Computed values

Q: What does LC-ωPBE-D3(BJ)/SMD//B3LYP-D4 give for Zr–O bond cleavage by HF in the zirconium silicate cluster model ZrF$_3$-OSi(OH)$_3$ in aqueous solution (explicit solvation by 3 further H2O, 1 mol dm⁻³ etchant, mechanism in which the metal first coordinates the new ligand) (remark: this method missed its lab check; includes the metal's uptake of water; the metal may hold too few waters; forms with a further bridge, which can be much lower, were left out)?
A: The ΔG$_{RC}$ relative to isolated reactants (T = 25 °C) is -60.0 kJ/mol, the G$_{rel}$ of the Zr–F bond-forming, H-transfer transition state TS1 (25 °C, zero at separated reactants) is -26.3 kJ/mol, the Gibbs free energy at 25 °C of intermediate Int1 (after the metal binds a new ligand other than water, before bond cleavage) referenced to the infinitely separated reactants is -69.1 kJ/mol, the G$_{rel}$ of the 2nd TS (H transfer, 25 °C, reference: reactants at infinite separation) is -71.5 kJ/mol, the ΔG of the second intermediate vs. separated reactants (bond intact, new ligand other than H2O on the metal, 25 °C) is -71.5 kJ/mol and the Gibbs energy ΔG of the Zr–O bond-breaking transition state TS3 at 25 °C referenced to infinitely separated reactants is -48.1 kJ/mol.

Task: estimate the ωB97M-V/C-PCM//B3LYP-D4 result for cleavage of the Si–N bond of the Si(NH$_2$)$_2$-NH unit of cyclic Si(NH$_2$)$_2$NH(SiH$_2$NH)$_3$, a cluster model of Si3N4, by F⁻ in aqueous solution (extra explicit waters: 3, etchant: 1 M, mechanism: associative) (remark: this method missed its lab check).
Answer: ΔG$_{RC}$ relative to isolated reactants (T = 25 °C) 32.8 kJ/mol, Gibbs energy of activation Δ‡G for TS1 measured from the isolated reactants (formation of the Si-F bond, 25 °C) 75.2 kJ/mol, G(first intermediate, adduct) − G(separated reactants) at 25 °C 36.6 kJ/mol, G$_{rel}$ of the 2nd TS (H transfer, 25 °C, reference: reactants at infinite separation) 86.0 kJ/mol, Gibbs free energy change from the separated reactants to the second intermediate, an adduct, at 25 °C 82.2 kJ/mol and free energy of adduct intermediate IM3 with respect to the isolated reactants at 25 °C 82.6 kJ/mol

Q: What does r2SCAN-D4/SMD//B3LYP-D4 give for Sc–O bond cleavage in Sc(OH)F(H$_2$O)-OSc(OH)$_2$(H$_2$O) (a cluster model of Sc$_2$O$_3$) by HF$_2$⁻ in aqueous solution (explicit solvation by 3 further H2O, 1 mol dm⁻³ etchant, mechanism in which the metal first coordinates the new ligand) (remark: this method missed its lab check; includes the metal's uptake of water; the metal may hold too few waters; forms with a further bridge, which can be much lower, were left out)?
A: The ΔG$_{RC}$ relative to isolated reactants (T = 25 °C) is -81.7 kJ/mol, the Gibbs energy of activation Δ‡G for TS1 measured from the isolated reactants (formation of the Sc-F bond, 25 °C) is -68.0 kJ/mol and the free energy of intermediate 3 with respect to the isolated reactants at 25 °C (bond not yet cleaved, metal bearing a new group other than water) is -114.9 kJ/mol.

Q: What does PBE0-D3(BJ)/SMD//B3LYP-D4 give for the aqueous cleavage of the Si-N bond of Si(OSiH3)(NH2)2-NHSiH3 (a cluster model of silicon oxynitride) by HF2⁻ with NH4⁺ (3 further explicit waters, etchant at 1 mol/L, its parts already together, associative path) (remark: this method missed its lab check)?
A: The ΔG$_{RC}$ relative to isolated reactants (T = 25 °C) is 15.5 kJ/mol, the Gibbs energy of activation Δ‡G for TS1 measured from the isolated reactants (formation of the Si-F bond, 25 °C) is 24.8 kJ/mol, the G(first intermediate, adduct) − G(separated reactants) at 25 °C is -33.4 kJ/mol, the Gibbs free energy of TS2 (2 H transfers) relative to the separated reactants at 25 °C is -7.0 kJ/mol, the Gibbs free energy change from the separated reactants to the second intermediate, an adduct, at 25 °C is -28.0 kJ/mol and the Gibbs energy of the third activated complex (Si-F bond forming) minus the summed Gibbs energies of the individual reactants at 25 °C is 1.9 kJ/mol.